Calculated properties

Compound & Method & Unrelaxed work of separation [J/m²] & Spacing [Å] & Work function of the contact [eV] & Change of vacuum level on adding the sheet [eV] \\
\hline
1L ZrS2 on a graphite electrode & r²SCAN+rVV10 & 0.309 & 3.358 & 4.349 & 0.963 \\